Calculated properties

crystal; case; functional; remark; lower end of the estimated range of log10 of the TiN(100) versus SiO₂ uptake-rate ratio at 150 °C; lower end of the estimated range of log10 of the TiN(100) versus SiO₂ uptake-rate ratio at 250 °C; lower end of the estimated range of log10 of the TiN(100) versus SiO₂ uptake-rate ratio at 350 °C; upper end of the estimated range of log10 of the TiN(100)-to-SiO₂ uptake rate ratio at 150 °C; upper end of the estimated range of log10 of the TiN(100)-to-SiO₂ uptake rate ratio at 250 °C; upper end of the estimated range of log10 of the TiN(100)-to-SiO₂ uptake rate ratio at 350 °C
bare TiN(100) vs. amorphous SiO₂ (4.1 OH nm⁻²); "initial uptake of tricarbonyl(trimethylenemethane)ruthenium after the inhibitor benzenethiol (100 Pa; a full layer wherever it stays), precursor at 10 Pa"; transition-state theory on rev-vdW-DF2//r²SCAN+rVV10 (no better than guessing on published processes); "this method missed its lab check on sticking probabilities; first steps on ideal surfaces, not a film's selectivity; one patch of a glass that a learned potential made; the limits are for a further step that takes 1 s or no time; the reference surface relaxed to a lower form; the slab has a lower form; this approach missed its lab check on selectivity; uptake on TiN(100) is rough"; -11.0; -9.3; -7.9; -7.1; -3.8; -1.2